Computed values

one-layer MoS2 with 1.4 S atoms per nm² replaced by Cl, recoil ejection of Mo from the surface, kick along the outward normal to the Mo atom, which has 5 Mo-S and 1 Mo-Cl bonds to the surface and lies 1.77 Å below the highest atom, 1.40 nm² cell at 0 K / DFT (r2SCAN) / ⟨d(Mo-S)⟩ to the surface before the kick: 2.40 angstrom / interatomic distance in the Mo–Cl bond to the surface before momentum transfer: 2.51 angstrom / net Bader charge of the kicked molybdenum atom prior to recoil: 1.11 e / mean partial charge from Bader analysis on the chlorine attached to it before momentum transfer: -0.50 e / mean partial charge from Bader analysis on the sulfur attached to it before momentum transfer: -0.56 e